Computed values

Compound	Space group	System	Theory	Remark	Ionisation energy [eV]
MgNiO3	R-3	(0001) surface, 4.5 Å film	DFT-r2SCAN	-	4.67
CrTi2Te4	-	(110) film, about 7 Å thick (on the ordered crystal's own axes), with S for the outermost Te	DFT-r2SCAN	doubtful	4.72
Mg2Zn2Se3Te	Cm	(010) surface, 4.2 Å film	r2SCAN+D3(BJ)	-	6.18
(010) Li2ZrO3 surface	Cmmm, no. 65	9.5 Å thick layer	DFT-HSE06	-	7.02
(001) Y2Se3 surface	Fddd, no. 70	18.1 Å thick layer	SG4	-	5.04
(100) Sr2BeP2 surface	Cmc21, no. 36	5.9 Å thick layer	HSEsol+SOC	-	4.18
CdAlCl4	P-1, no. 2	freestanding sheet, 2-layer-thick film	HSE06+D3	-	7.00
GdCuO2	-	film, in (11-20) orientation,, thickness: approx. 7 Å, indexing: ordered cell, substitution: Ga for outermost Gd	DFT-HSE06	-	6.07
LiBa2CuP2	P-6m2	(11-20) surface, 4.3 Å film	HLE16	-	2.74
Ga2TeSe	C2/m	sheet, 2 layers	rVV10	-	5.29
(010) LuSeO3Cl surface	Pnma, no. 62	10.2 Å thick layer	DFT-r2SCAN	-	7.57
(11-20) Cd3STe2 surface	P3m1, no. 156	4.4 Å thick layer	r2SCAN+D3(BJ)-ATM	-	5.79
GeP	P-3m1	sheet, 1 layer	HSE06+D3(BJ)	-	6.27
Mo2SeS3	Pm	sheet, 3 layers	rev-vdW-DF2	doubtful	5.87
(001) LaSbO4 surface	I41/a, no. 88	5.8 Å thick layer	DFT-HSE06	-	8.13
(10-10) Pb4S2SeTe surface	R-3m, no. 166	6.2 Å thick layer	DFT-HSE06	-	4.84